monoclinic Sr₃Al₂Ge₄ (C2/m), zinc at the aluminum position, 1 out of 6 by HSE06 (remark: doubtful: it includes the strain energy of another functional's geometry) => ΔE_sub 0.36 eV
monoclinic Mg₃Zn₃S₄Se₂ (Cm), arsenic at the selenium position (next to 2 Mg and 2 Zn), 1 out of 6 by HSE06 => a-axis lattice constant 14.81 angstrom, lattice constant b 3.942 angstrom, lattice constant c 9.546 angstrom, ⟨dNN⟩ (dopant site, 4-fold coordination) 2.536 angstrom, change in cell volume per atom 0.192 %
monoclinic Sb₄Te₃ (C2/m) by r2SCAN => computed E_LUMO − E_HOMO 0.000 eV
tetragonal ordered Y₂Si₀.₅Ge₀.₅S (I4̄m2), arsenic at the germanium position, 1 out of 4 by HSE06 => average DOS within approximately ±0.4 eV of the Fermi level 0.121 states/eV per atom